First-principles data

Task: estimate the HSE06-D3(BJ)//r²SCAN+rVV10 result for the reaction O-Hf(NEtMe)3* + H2Se → O-Hf(NEtMe)2(SeH)* + HNEtMe (co-reactant's ligand exchange; following O-H* + Hf(NEtMe)4 → O-Hf(NEtMe)3* + HNEtMe; the grafted Hf is bonded to one O and one OH of the surface) on hydroxylated (101) surface of α-cristobalite SiO2, 4.9 OH nm⁻², all single silanols (1.63 nm² cell) (remark: r2SCAN+rVV10 missed its lab check on barriers; a lower path may exist; other bonds change too).
Answer: reverse barrier height with respect to the products in their adsorbed state 0.76 eV

Q: What does r²SCAN-D4/SMD//B3LYP-D4 give for the aqueous oxidation of the Si-As bond of Si(OH)3-AsH2 (a cluster model of arsenic-doped silicon) by H2O2 (3 further explicit waters, etchant at 1 mol/L, multistep oxidation) (remark: this method missed its lab check)?
A: The ΔG‡(25 °C, largest rise from reactants or any earlier minimum) is 57.4 kJ/mol and the log10 of the per-bond transition state theory rate in s⁻¹ at 25 °C in 1 M etchant is 2.7.

Task: estimate the DD-RSH-CAM result for sodium substituting for zinc in Ga1 In1 O4 Zn1 (space group R3m) (remark: a lower state may be missing; the carriers may be the host's own; a charge may not be stable; the host's gap may be too wide; this method missed its lab check).
Answer: trap level Et − Ev (+/0) 1.21 eV and trap depth Ec − Et (+/0) 3.25 eV

Task: estimate the r²SCAN result for As on Si's site next to B on Si's site in 4H-SiC (space group P63mc) (in its lowest form at each charge) (remark: not checked against measurements).
Answer: relaxation volume ΔV_rel of the 0 charge state -4.4 Å3, slope of the defect formation energy versus biaxial strain in the (001) plane (tensile positive) for charge state 0 117 meV/%, strain derivative of the defect formation energy for uniaxial stress along [100] (tensile strain positive), charge state 0, minimum over defect orientations 47 meV/% and rate of change of the formation energy with uniaxial-stress tensile strain along [100], q = 0, highest value over orientations 48 meV/%